Calculated properties

interstitial hydrogen near the interfaces of SiO2 with the two polar faces of GaN, 1.8 Å into the amorphous SiO2 from interface 1, the Ga face, (0001), of GaN against SiO2, bonded to 1 O at charge +1, bonded to 1 Ga at charge -1, Fermi level at the VBM of GaN, against H2 molecules by HSE06 (remark: one site in one model; not checked against measurements) -> E^f (q = +1) -2.58 eV, E^f (q = -1) 2.50 eV
substitutional Al on an Zn site near the amorphous Al2O3/amorphous InGaZn4O7 interface, 1.5 Å into the amorphous InGaZn4O7 from interface 2, at a site bonded to 4 O, Fermi level at the VBM of amorphous InGaZn4O7, against fcc Al and hcp Zn by r2SCAN (remark: one site in one model; not checked against measurements) -> E^f (q = +1) -4.43 eV
RuCl2 adsorbed on Ru/Si-terminated CsCl-type RuSi(110) precovered with 14.4 Si per nm², 0.97 nm² cell by optB88-vdW//rev-vdW-DF2 (remark: the same calculation in rev-vdW-DF2 missed its lab check on clean surfaces; the surface itself rearranges; an adsorbed state may be short-lived) -> energy of formation from Ru(s), HCl(g) and H2(g) -2.16 eV, adsorption energy penalty vs. the clean surface (positive = weaker binding) -0.98 eV
an O vacancy near the interface of amorphous La2O3 on amorphous SiO2, 4.9 Å into the amorphous La2O3 from interface 1, at a site bonded to 4 La, Fermi level at the VBM of amorphous La2O3, against O2 molecules by HSE06 (remark: one site in one model; includes a wider rearrangement of the stack; the carrier is trapped on other atoms nearby; not converged with the cell's size; not checked against measurements) -> E^f (q = -1) 9.89 eV
Ru(tmm)(CO) adsorbed on Al/Ru-terminated RuAl(110), tmm: trimethylenemethane by r2SCAN+rVV10//rev-vdW-DF2 (remark: the same calculation in rev-vdW-DF2 missed its lab check; the slab's lower magnetic state isn't used) -> ΔE_form (ref. Ru(s), CH4(g), H2O(g), H2(g)) 4.97 eV
interstitial O near the interface of SiO2 on Si0.75Ge0.25(001) strained to Si, 1.7 Å into the Si0.75Ge0.25 from interface 1, bonded to 3 Si at charge +2, bonded to 2 Si at charge 0, Fermi level at the VBM of Si0.75Ge0.25, against O2 molecules by HISS (remark: one site in one model; its rebonding leaves an atom further out short of a bond; not checked against measurements) -> E^f (q = +1) -3.40 eV
interstitial H near the interface of HfO2 on GaAs(110), 1.7 Å into the amorphous HfO2 from interface 2, the lower (110) face of GaAs against HfO2, bonded to 1 O at charge +1, bonded to 1 Ga + 1 Hf at charge -1, Fermi level at the VBM of GaAs, against H2 molecules by HISS (remark: one site in one model; the H stays a proton, with its electrons on the stack's own atoms; not checked against measurements) -> E^f (q = 0) 0.95 eV
Ga-vacancy defect near the interface of a pseudomorphically strained Al0.5Ga0.5N epilayer on GaN(0001), 6.2 Å deep into the GaN at interface 1 (Ga-face (0001) GaN vs Al0.5Ga0.5N), site with 4 N neighbours, Fermi energy at the GaN VBM, α-Ga as the Ga reservoir by r2SCAN (remark: one site in one model; the defect moves or rebonds away from this site; not checked against measurements) -> E^f (q = +4) 7.51 eV, E^f (q = +3) 7.11 eV, E^f (q = +2) 7.44 eV
F_i near the a-SiO2/a-InGaZnO4 interface, 1.7 Å into the amorphous InGaZnO4 from interface 2, bonded to 1 Ga + 1 Zn at charge +1, bonded to 1 In + 1 Zn at charge -1, Fermi level at the VBM of amorphous InGaZnO4, against F2 molecules by r2SCAN (remark: one site in one model; includes a wider rearrangement of the stack; the defect moves or rebonds away from this site; not checked against measurements) -> E^f (q = +1) -1.23 eV
interstitial O near the interface of Al2O3 on cation-terminated In0.5Ga0.5As(001), 0.7 Å into the In0.5Ga0.5As from interface 2, the lower cation-terminated (001) face of In0.5Ga0.5As against Al2O3, bonded to 1 As + 1 In at charge +2, bonded to 1 Al + 1 Ga + 1 In at charge -2, Fermi level at the VBM of In0.5Ga0.5As, against O2 molecules by HISS (remark: one site in one model; includes a wider rearrangement of the stack; the defect moves or rebonds away from this site; a charge may be bound only by the small cell; its depth differs with its charge; not checked against measurements) -> E^f (q = -2) 0.03 eV
O interstitial defect near the HfO2–GaN(0001) interface, 0.5 Å into the GaN from interface 1, the Ga face, (0001), of GaN against HfO2, bonded to 4 Ga at charge +1, bonded to 1 Ga + 1 Hf + 1 N at charge 0, Fermi level at the VBM of GaN, against O2 molecules by r2SCAN (remark: one site in one model; includes a wider rearrangement of the stack; the defect moves or rebonds away from this site; its depth differs with its charge; not checked against measurements) -> E^f (q = +1) -0.40 eV
NH2NH on acac-precovered Mo(321) (1.8 acac/nm²), 1.67 nm² cell, acac: acetylacetonate by rev-vdW-DF2 (remark: this method missed its lab check on clean surfaces; the layer has a lower arrangement that the search missed) -> formation energy relative to NH3(g) and H2(g) -0.19 eV
atomic H adsorbed on Si-terminated tetragonal WSi2(112) precovered with 16.9 F per nm², 1.24 nm² cell by optB88-vdW//rev-vdW-DF2 (remark: the same calculation in rev-vdW-DF2 missed its lab check on clean surfaces; the surface itself rearranges; the layer rearranges into a lower form than its reference; the layer has a lower arrangement that the search missed; may include a further rebuilding of the surface) -> formation energy relative to H2(g) -0.24 eV, adsorption energy penalty vs. the clean surface (positive = weaker binding) 0.34 eV
CN adsorbed on the Ir(100) surface by RPBE//rev-vdW-DF2 (remark: the same calculation in rev-vdW-DF2 missed its lab check) -> formation energy (gas-phase references: CH4, NH3, H2) 2.25 eV
O_i near the a-HfO2/a-In2O3 interface, 0.3 Å deep in a-HfO2 from interface 2, 1 Hf + 2 O bonded in charge state +2, 3 Hf bonded in charge state -2, EF = VBM of amorphous In2O3, O2-molecule chemical potential by r2SCAN (remark: one site in one model; includes a wider rearrangement of the stack; its depth differs with its charge; not checked against measurements) -> E^f (q = -2) 2.69 eV
Zn_i near the a-Al2O3/a-InGa3Zn2O8 interface, 5.8 Å into the amorphous InGa3Zn2O8 from interface 1, bonded to 3 O at charge +2, Fermi level at the VBM of amorphous InGa3Zn2O8, against hcp Zn by HISS (remark: one site in one model; a hybrid's energy for a metal is a doubtful reference; not checked against measurements) -> E^f (q = +2) -6.35 eV
TaCp(CO)3 adsorbed on N-terminated ε-TaN(10-11) by rev-vdW-DF2 (remark: this method missed its lab check; some starts fell apart, so it may be short-lived) -> ΔE_form (ref. Ta(s), CH4(g), H2O(g), H2(g)) 6.05 eV
interstitial Cl in amorphous In-Ga-Zn oxide (In:Ga:Zn = 4:1:1), mean over sites, Fermi level at the conduction band minimum, against ½Cl2 by HISS (remark: a learned potential made the glass; not checked against measurements) -> defect formation energy E^f[X^q] for q = -1 -1.20 eV
SiH2CH3 adsorbed on the Si-terminated NbSi2(10-12) surface pre-covered by 6.5 Br nm⁻², periodic surface cell of 1.53 square nanometres by RPBE//rev-vdW-DF2 (remark: the same calculation in rev-vdW-DF2 missed its lab check on clean surfaces; the surface itself rearranges) -> formation energy (gas-phase references: CH4, SiH4, H2) 1.07 eV, adsorption energy penalty vs. the clean surface (positive = weaker binding) 1.14 eV
near-interface O interstitial in the o-Hf0.5Zr0.5O2(100)/a-SiO2 stack, 4.4 Å into the amorphous SiO2 from interface 1, bonded to 2 Si at charge 0, bonded to 2 Si at charge -2, Fermi level at the VBM of orthorhombic Hf0.5Zr0.5O2, against O2 molecules by HISS (remark: one site in one model; the defect moves or rebonds away from this site; not converged with the cell's size; its depth differs with its charge; not checked against measurements) -> E^f (q = -2) 10.05 eV
self-trapped holes (a peroxide at charge +2) in amorphous Ga-Zn oxide (Ga:Zn = 1:5), site: O at the VBM (atoms within a few Å), original neighbours Ga 1.89 Å, Zn 2.02 Å, Zn 2.08 Å, Zn 2.16 Å, EF at E_CBM, vs. perfect film by DD-PBE0 (remark: a learned potential made the glass; not checked against measurements, and a related check on crystals missed; a single hole may be bound too weakly; one site in one model; includes a lasting rearrangement of the glass; a lower form of another sort isn't counted) -> defect formation energy E^f[X^q] for q = +1 2.87 eV
oxygen vacancy in amorphous indium–tantalum oxide (In:Ta atomic ratio 5:1), averaged over 3 sites with 3 In neighbours around the O site, EF at the CBM, relative to ½O2 by HSE06 (remark: a learned potential made the glass; not checked against measurements; single trapped electrons weren't searched, and may be lower in hybrids; some of its traps are shallow in r2SCAN, and may ionise in a larger cell; at some sites another trap is over 1 eV lower) -> defect formation energy E^f[X^q] for q = 0 2.78 eV
adsorbed CH3C(CH)OH on Al-terminated NiAl(100) by RPBE//rev-vdW-DF2 (remark: the same calculation in rev-vdW-DF2 missed its lab check; some starts fell apart, so it may be short-lived) -> formation energy (gas-phase references: CH4, H2O, H2) 3.11 eV
Co(CH3CH(CH3)NCHCNCH(CH3)CH3) adsorbed on Co/Si-terminated CoSi2(110) by RPBE//rev-vdW-DF2 (remark: the same calculation in rev-vdW-DF2 missed its lab check) -> ΔE_form (ref. Co(s), CH4(g), NH3(g), H2(g)) 8.37 eV